r²SCAN on r²SCAN+rVV10 geometries predicts that a free-standing (011) slab of polar orthorhombic (Pca21) HfO₂ with 8 cation layers (c is the polar axis, 3 O exchanged for 2 N, 1× per 37 Å² on each surface) (remark: not checked against measurements) has an E(parent bulk) − E(monoclinic P21/c bulk) of 61.7 meV per cation and a ΔE_vac (P+ surface minus P− surface) of -1.17 eV.